Simulation summary

BaMnTe2 in #62 by LDA -> TD-DFT reflectivity R at λ = 58.4 nm 4.7 %, TD-DFT reflectivity R at λ = 30.4 nm 0.12 %, inverse absorption coefficient α⁻¹ at 58.4 nm from time-dependent density functional theory 16.2 nm, inverse absorption coefficient α⁻¹ at 30.4 nm from time-dependent density functional theory 69.3 nm
tetragonal lead bismuth niobate by a calculation of effective masses (r2SCAN on HSE06's structure, without spin-orbit coupling) (remark: or more) -> heaviest principal electron mass 50 m₀, effective hole mass mh* along the direction of largest mass 50 m₀